Simulation summary

| Compound | Symmetry | Case | Method | Remark | Isotropic ⁶⁷Zn hyperfine coupling a [MHz] | Axial ⁶⁷Zn hyperfine coupling b (A∥ = a + 2b) [MHz] |
|---|---|---|---|---|---|---|
| OZn | - | N substitutional on O adjacent to the Zn self-interstitial (N_{O}–Znᵢ), charge +2, spin 1/2, about C1 symmetry, nucleus: Zn with 3 O at 1.91 to 2.00 Å and 1 N at 2.20 Å, 2.2 Å from the atom with the most spin | DD-PBE0 on HSE06 geometries | the isotropic part lacks core polarization | -21.4 | 4.71 |
| GaInO₄Zn | P2/m | Al substitutional on Ga adjacent to Zn on the Ga site (Al_{Ga}–Zn_{Ga}), Ga and Zn ordered in rows, charge 0, spin 1/2, about Cs symmetry, nucleus: Zn with 4 O at 1.94 to 1.99 Å, part of the defect, 2.54 Å from the atom with the most spin | r2SCAN on HSE06 geometries | the isotropic part lacks core polarization | -18.8 | 3.57 |